DFT results

Crystal; System; Method; Remark; Result
wurtzite-type Al0.67Sc0.33N with gallium substituted on 8.33% of the cation sites; biaxially strained (+2%) (0001) film, single Al28Sc16Ga4N48 SQS, coherent polarization reversal through the layered hexagonal phase; r2SCAN+rVV10; not checked against measurements; "switching barrier 129.5 meV per formula unit; energy of the reversed state relative to the start, with the dopants left in place 2.6 meV per formula unit"
wurtzite AlN with Cr on 8.33% of the cation sites; stress-free, one quasi-random Al44Cr4N48 cell, uniform polarization reversal through the layered hexagonal structure; HSE06 on r2SCAN+rVV10 geometries; "not checked against measurements; an electronic state is unsure"; switching barrier 157.4 meV per formula unit
wz-ZnO; (0001) thin film, in-plane biaxial strain -3%, homogeneous ferroelectric switching along the path through the planar h-BN-like configuration; RPA@r2SCAN on r2SCAN+rVV10 geometries; not checked against measurements; switching barrier 501.1 meV per formula unit
polar Pca2₁ Hf0.5Zr0.5O2 containing Fe on 12.5% of cation sites together with compensating O-site vacancies on 3.12% of O sites; zero stress, single Hf14Zr14Fe4O62 SQS, homogeneous polarization switching via Pbcm, O ions crossing the cation planes; DFT-PBEsol; "not checked against measurements; includes an atom's hop to another site; an electronic state is unsure"; "switching barrier 123.1 meV per formula unit; energy of the reversed state relative to the start, with the dopants left in place 16.6 meV per formula unit; spontaneous polarization (half the charge switched along c) 71.9 μC/cm²"
wurtzite-type AlN with dysprosium substituted on 33.3% of the cation sites; zero pressure, single Al32Dy16N48 SQS realization, uniform (no nucleation or domain walls) switching through the layered hexagonal structure; DFT (r2SCAN); not checked against measurements; "switching barrier 232.1 meV per formula unit; energy of the reversed state relative to the start, with the dopants left in place 2.1 meV per formula unit; spontaneous polarization (half the charge switched along c) 107.7 μC/cm²"
wurtzite-type Al0.75Sc0.25N with boron substituted on 8.33% of the cation sites; biaxially strained (-1%) (0001) film, single Al32Sc12B4N48 SQS, coherent polarization reversal through the layered hexagonal phase; r2SCAN+rVV10; not checked against measurements; "switching barrier 258.2 meV per formula unit; energy of the reversed state relative to the start, with the dopants left in place 10.6 meV per formula unit"
polar Pca2₁ ZrO2 containing Gd on 6.25% of cation sites together with compensating O-site vacancies on 1.56% of O sites; film orientation (111), -2% biaxial strain, single quasi-random Zr30Gd2O63 supercell, lowest unconstrained path located for switching 32 formula units; HSE06 on r2SCAN+rVV10 geometries; "not checked against measurements; the polar phase is strongly distorted"; switching barrier 17.0 meV per formula unit
Si-substituted Pca2₁ HfO2, 6.25% of cation sites; ε = -1% (biaxial), (111) film, Hf30Si2O64 SQS supercell, uniform P reversal, spacer and polar layers trading places; DFT (r2SCAN); "not checked against measurements; another path to the same state is lower"; switching barrier 22.2 meV per formula unit
polar Pca2₁ HfO2 containing Ba on 3.12% of cation sites together with compensating O-site vacancies on 1.56% of O sites; film orientation (001), -3% biaxial strain, single quasi-random Hf31BaO63 supercell, lowest unconstrained path located for switching 32 formula units; r2SCAN+rVV10; "not checked against measurements; the path passes a structure below both polar states"; switching barrier 31.6 meV per formula unit
polar Pca2₁ Hf0.5Zr0.5O2 containing Mg on 3.12% of cation sites together with compensating O-site vacancies on 1.56% of O sites; film orientation (001), biaxial strain -1%, one Zr16Hf15MgO63 SQS, switching path: uniform, via tetragonal; r2SCAN+rVV10; not checked against measurements; "switching barrier 51.0 meV per formula unit; energy of the reversed state relative to the start, with the dopants left in place 11.5 meV per formula unit; spontaneous polarization (half the charge switched along c) 52.6 μC/cm²"
wurtzite-type Al0.67Sc0.33N with gallium substituted on 8.33% of the cation sites; zero pressure, single Al28Sc16Ga4N48 SQS realization, uniform (no nucleation or domain walls) switching through the layered hexagonal structure; HSE06 on r2SCAN+rVV10 geometries; not checked against measurements; switching barrier 97.3 meV per formula unit
wurtzite GaN with Er on 33.3% of the cation sites; stress-free, one quasi-random Ga32Er16N48 cell, uniform polarization reversal through the layered hexagonal structure; DFT (LDA); not checked against measurements; "switching barrier 233.4 meV per formula unit; energy of the reversed state relative to the start, with the dopants left in place 1.2 meV per formula unit; spontaneous polarization (half the charge switched along c) 110.4 μC/cm²"
(Sr, Sn)-codoped w-GaN with Sr on 8.33% and Sn on 8.33% of cation sites; zero pressure, single Ga40Sr4Sn4N48 SQS realization, uniform (no nucleation or domain walls) switching through the layered hexagonal structure; HSE06 on r2SCAN+rVV10 geometries; not checked against measurements; switching barrier 428.7 meV per formula unit
wurtzite GaN with Sc on 45.8% of the cation sites; stress-free, one quasi-random Ga26Sc22N48 cell, lowest unconstrained path found for polarization reversal in 48 formula units; r2SCAN+rVV10; not checked against measurements; switching barrier 68.8 meV per formula unit
polar Pca2₁ HfO2 containing Mn on 3.12% of cation sites together with compensating O-site vacancies on 1.56% of O sites; zero stress, single Hf31MnO63 SQS, homogeneous polarization switching via Pbcm, O ions crossing the cation planes; HSE06 on r2SCAN+rVV10 geometries; not checked against measurements; switching barrier 190.4 meV per formula unit
wurtzite-type AlN with indium substituted on 16.7% of the cation sites; film orientation (0001), -3% biaxial strain, single quasi-random Al40In8N48 supercell, lowest unconstrained path located for switching 48 formula units; DFT (r2SCAN); not checked against measurements; switching barrier 103.5 meV per formula unit
polar Pca2₁ Hf0.5Zr0.5O2 containing Sc on 6.25% of cation sites together with compensating O-site vacancies on 1.56% of O sites; ε = -3% (biaxial), (001) film, Hf15Zr15Sc2O63 SQS supercell, uniform P reversal, spacer and polar layers trading places; DFT (LDA); not checked against measurements; "switching barrier 49.9 meV per formula unit; energy of the reversed state relative to the start, with the dopants left in place 21.9 meV per formula unit; spontaneous polarization (half the charge switched along c) 59.5 μC/cm²"
Te-substituted Pca2₁ ZrO2, 3.12% of cation sites; unstressed, one Zr31TeO64 SQS, uniform polarization inversion, polar → tetragonal → reversed polar; DFT (LDA); not checked against measurements; "switching barrier 43.7 meV per formula unit; energy of the reversed state relative to the start, with the dopants left in place 0.2 meV per formula unit; spontaneous polarization (half the charge switched along c) 54.4 μC/cm²"
wurtzite GaN with Lu on 41.7% of the cation sites; stress-free, one quasi-random Ga28Lu20N48 cell, lowest unconstrained path found for polarization reversal in 48 formula units; DFT-PBEsol; not checked against measurements; switching barrier 64.5 meV per formula unit
wurtzite-type AlN with erbium substituted on 4.17% of the cation sites; zero pressure, single Al46Er2N48 SQS realization, uniform (no nucleation or domain walls) switching through the layered hexagonal structure; DFT-PBEsol; not checked against measurements; "switching barrier 188.5 meV per formula unit; energy of the reversed state relative to the start, with the dopants left in place 0.0 meV per formula unit; spontaneous polarization (half the charge switched along c) 130.6 μC/cm²"
polar orthorhombic (Pca21) HfO2 with Sc on 6.25% of the cation sites and compensating vacancies on 1.56% of the O sites; (001) film at -3% biaxial strain, one quasi-random Hf30Sc2O63 cell, uniform polarization reversal with the polar and spacer layers swapping roles; DFT (r2SCAN); not checked against measurements; "switching barrier 75.6 meV per formula unit; energy of the reversed state relative to the start, with the dopants left in place 19.7 meV per formula unit; spontaneous polarization (half the charge switched along c) 57.4 μC/cm²"
Hf0.5Zr0.5O2 in the polar orthorhombic Pca2_1 structure doped with Ge at 6.25% of cation sites and containing uncompensated O vacancies at 3.12% of O sites; zero stress, single Hf15Zr15Ge2O62 SQS, homogeneous polarization switching via Pbcm, O ions crossing the cation planes; HSE06 on r2SCAN+rVV10 geometries; not checked against measurements; switching barrier 168.4 meV per formula unit
polar orthorhombic (Pca21) HfO2 with Y on 12.5% of the cation sites and F on 6.25% of the anion sites; stress-free, one quasi-random Hf28Y4O60F4 cell, uniform polarization reversal with the polar and spacer layers swapping roles; DFT (LDA); "not checked against measurements; another path to the same state is lower"; switching barrier 156.0 meV per formula unit
polar orthorhombic (Pca21) HfO2 with Sc on 6.25% of the cation sites and Nb on 6.25% of the cation sites; stress-free, one quasi-random Hf28Sc2Nb2O64 cell, uniform polarization reversal with the polar and spacer layers swapping roles; DFT (LDA); "not checked against measurements; another path to the same state is lower"; switching barrier 126.1 meV per formula unit
Ce-substituted Pca2₁ ZrO2, 6.25% of cation sites; film orientation (001), biaxial strain +1%, one Zr30Ce2O64 SQS, switching path: uniform, via tetragonal; DFT-PBEsol; not checked against measurements; "switching barrier 34.2 meV per formula unit; energy of the reversed state relative to the start, with the dopants left in place 2.4 meV per formula unit; spontaneous polarization (half the charge switched along c) 48.0 μC/cm²"
wurtzite GaN with Zn on 8.33% of the cation sites and Ti on 8.33% of the cation sites; stress-free, one quasi-random Ga40Zn4Ti4N48 cell, uniform polarization reversal through the layered hexagonal structure; HSE06 on r2SCAN+rVV10 geometries; not checked against measurements; switching barrier 377.2 meV per formula unit
polar orthorhombic (Pca21) ZrO2 with Sr on 3.12% of the cation sites and compensating vacancies on 1.56% of the O sites; (001) film at -3% biaxial strain, one quasi-random Zr31SrO63 cell, uniform polarization reversal with oxygen crossing the cation planes, through Pbcm; DFT-PBEsol; not checked against measurements; "switching barrier 99.2 meV per formula unit; energy of the reversed state relative to the start, with the dopants left in place -0.2 meV per formula unit; spontaneous polarization (half the charge switched along c) 62.3 μC/cm²"
wurtzite AlN with Lu on 8.33% of the cation sites; (0001) film at -2% biaxial strain, one quasi-random Al44Lu4N48 cell, uniform polarization reversal through the layered hexagonal structure; r2SCAN+rVV10; not checked against measurements; "switching barrier 568.0 meV per formula unit; energy of the reversed state relative to the start, with the dopants left in place 0.3 meV per formula unit; spontaneous polarization (half the charge switched along c) 138.4 μC/cm²"
wurtzite AlN with Ga on 8.33% of the cation sites; stress-free, one quasi-random Al44Ga4N48 cell, uniform polarization reversal through the layered hexagonal structure; r2SCAN+rVV10; not checked against measurements; "switching barrier 256.7 meV per formula unit; energy of the reversed state relative to the start, with the dopants left in place 0.0 meV per formula unit"
(Zn, Si)-codoped w-AlN with Zn on 8.33% and Si on 8.33% of cation sites; no applied stress, one quasirandom Al40Zn4Si4N48 supercell, lowest-energy route found for polarity inversion of 48 f.u., path unconstrained; DFT (r2SCAN); not checked against measurements; switching barrier 86.5 meV per formula unit
wurtzite Al0.75Sc0.25N alloyed with Zn at 4.17% of the metal sites and O at 4.17% of the non-metal sites; no applied stress, one quasirandom Al34Sc12Zn2N46O2 supercell, lowest-energy route found for polarity inversion of 48 f.u., path unconstrained; r2SCAN+rVV10; not checked against measurements; switching barrier 76.5 meV per formula unit
polar orthorhombic (Pca21) Hf0.5Zr0.5O2 with Ge on 6.25% of the cation sites; (111) film at +1% biaxial strain, one quasi-random Hf15Zr15Ge2O64 cell, uniform polarization reversal with oxygen crossing the cation planes, through Pbcm; DFT-PBEsol; not checked against measurements; "switching barrier 176.8 meV per formula unit; energy of the reversed state relative to the start, with the dopants left in place 4.6 meV per formula unit; spontaneous polarization (half the charge switched along c) 78.0 μC/cm²"